Computed values

Formula & System & Theory & Remark & avg. initial-state Al 2p BE shift vs. the mean BE in a-Al2O3, 3–5.5 Å from the metal [eV] & Lower end of the range of initial-state Al 2p XPS shifts relative to the mean line 3 to 5.5 Å away from the metal in amorphous Al2O3 [eV] & Maximum initial-state Al 2p core-level shift relative to the mean line in amorphous Al2O3 3 to 5.5 Å from the metal [eV] \\
\hline
amorphous Al2O3 capacitor with TiN(001) electrodes & model's 14 Al atoms bonded to five O in the amorphous Al2O3 in a stack & PBEsol on r²SCAN geometries & atoms' shifts narrowly missed their lab check; one small model of the interface; the stack has a lower, rebuilt form; the shift's zero is unsure by a few tenths of an eV; the frozen core made Al's shifts 12% off in test molecules & 0.44 & -0.12 & 1.09 \\